Simulation summary

DFT (r2SCAN) run on substitutional Ti on Ir sites at the IrAl(110)/O-terminated α-quartz SiO2(0001) coincidence interface, lowest-energy site, one solute atom per 1.27 nm², 10:6 surface unit cell match, twist angle 0°, SiO2 strain 1.4% and -0.6% (remark: an idealized interface, with no sites tried inside the SiO2; the partner has distorted; the host has moments that may be an artifact) finished: smallest Ti-Ir spacing around the Ti solute = 2.62 angstrom, smallest Ti-O spacing around the Ti solute = 2.80 angstrom, smallest Ti-Al spacing around the Ti solute = 3.02 angstrom, Bader charge of solute Ti = 1.64 e, atomic magnetic moment of the Ti solute, Hirshfeld partitioning = 0.00 μ_B, Voronoi polyhedral volume of the Ti solute atom = 17.5 Å3